Computed values

| formula | system | functional | Wiberg bond order from Fe to the ligand's ring N | lowest Wiberg bond order from Fe to water | highest Wiberg bond order from Fe to water |
|---|---|---|---|---|---|
| aqueous [Fe(C3H4N2)2(H2O)4]³⁺ | octahedral, sextet, ligand bound by 2 ring N, protonated at ring N ×2; ligand, in any protonation state: imidazole | ωB97M-V/SMD//B3LYP-D4 with no outer waters | 0.34 | 0.20 | 0.24 |